Computed values

With r2SCAN+rVV10, we obtain for ferroelectric orthorhombic HfO2 (space group Pca21) with 3.12% of the anion sites occupied by S (Hf32O62S2 supercell, cell shape and volume relaxed to zero stress) an effective coordination number of Hf of 6.7, a d_mean(Hf), bond length of 2.140 angstrom, an effective coordination number of O of 3.4, a d_mean(O), bond length of 2.135 angstrom, an effective coordination number of S of 3.3 and a d_mean(S), bond length of 2.459 angstrom.
With r2SCAN+rVV10, we obtain for monoclinic (P21/c) HfO2 with N on 1.56% of the anion sites and H on 1.56% of the anion sites (stress-free, Hf32O62NH cell) an effective coordination number of Hf of 6.7, a d_mean(Hf), bond length of 2.126 angstrom, an effective coordination number of O of 3.4, a d_mean(O), bond length of 2.127 angstrom, an effective coordination number of H of 2.9 and a d_mean(H), bond length of 2.130 angstrom.
Calculations on calcium and hafnium co-doped zinc blende Al0.67Sc0.33N, 4.17 at.% Ca and 4.17 at.% Hf on the cation sublattice (no applied stress, one SQS realization with cell contents Al28Sc16Hf2Ca2N48) with r2SCAN+rVV10 yield an effective coordination number of Hf of 4.0, a d_mean(Hf), bond length of 2.045 angstrom, an effective coordination number of N of 3.7 and a d_mean(N), bond length of 1.968 angstrom.